DFT results

formula, space group, method, remark, E_f [eV/atom], measured
Ge2BiSbSe5, "Cm, no. 8", optB86b-vdW, doubtful: it includes the strain energy of another functional's geometry, -0.2, -
In4GaP3As2, "R3m, no. 160", HSE06 hybrid DFT, -, -0.3, -
SrAgPt2Sn, "I-4m2, no. 119", HSE06 hybrid DFT, doubtful: it includes the strain energy of another functional's geometry, -0.6, -
TaAg3, "P-6m2, no. 187", r2SCAN meta-GGA, -, 0.2, -
In6AlAsSb6, Imm2, DFT (PBEsol), -, -0.1, -
CsHSe, "R3m, no. 160", DFT (PBEsol), -, -0.7, CsHSe (Pm-3m): formation enthalpy -36.7 kcal/mol (298 K)
Hf2ZrSe5S, "Cm, no. 8", mBEEF, -, -1.4, -
PdCu5, "P-62m, no. 189", HSE06 hybrid DFT, -, -0.1, -
La2MnSn, "R3m, no. 160", DFT (PBEsol), not the ground state, -0.2, -
Mg4LiAg2, "R-3m, no. 166", r2SCAN meta-GGA, -, -0.1, -
InGa2P3, C2/m, BLYP, doubtful: it includes the strain energy of another functional's geometry, -0.2, -
Be2Zn4S2TeSe3, C2, DFT (PBEsol), -, -0.7, -
ZrTi3Ta4Si4, "I4mm, no. 107", r2SCAN+SOC, -, -0.6, -
Ti2TaMo3, "Cmmm, no. 65", PET-OMAD-S (machine-learned potential), -, -0.1, -
Be2Zn3CdS4Te2, P1, DFT-LDA, doubtful: it includes the strain energy of another functional's geometry, -0.7, -
BaCaPF, "P4/nmm, no. 129", HSE06 hybrid DFT, -, -2.2, -
Sc2SeS, "R-3m, no. 166", SOGGA, -, -1.8, -
Na2LiInBr2Cl4, "P1, no. 1", PBEsol+D3(BJ), doubtful: it includes the strain energy of another functional's geometry, -1.6, -
TaPd2, Cmcm, SevenNet-0 (machine-learned potential), -, -0.4, -
Nb2CuCS2, "P3m1, no. 156", PET-OMAD-S (machine-learned potential), -, -0.8, -
silver gallium telluride, "I-42d, no. 122", MACE-MPA-0 (machine-learned potential), -, -0.3, "formation enthalpy -119.6 kJ/mol (298 K, EMF)"
Ba3SrZn2Bi2Sb2, "Pm, no. 6", DFT-LDA, doubtful: it includes the strain energy of another functional's geometry, -0.8, -
MgHgO2, "P63/mmc, no. 194", r2SCAN meta-GGA, -, -1.7, -
BeZnSe2, "Cm, no. 8", vdW-DF-cx, doubtful: it includes the strain energy of another functional's geometry, -0.8, -
MgCdSi2Sb4, I-4, AM05, -, 0.0, -
CsYIn2Br6, "R3, no. 146", MS1, -, -1.5, -
YCuSe2, "R-3m, no. 166", r2SCAN meta-GGA, -, -1.3, -
MgTi4SnC2, "P-6m2, no. 187", rev-vdW-DF2, doubtful: it includes the strain energy of another functional's geometry, -0.7, -
ScZrV2Sb2, "I4mm, no. 107", PET-OMAD-S (machine-learned potential), -, -0.5, -
Pt2GeSi, "Cm, no. 8", mBEEF, -, -0.5, -
Ba2Zn4AlGaGe2, "Amm2, no. 38", r2SCAN meta-GGA, -, -0.4, -
NaLiTe, P42/mmc, TPSS, -, -1.0, -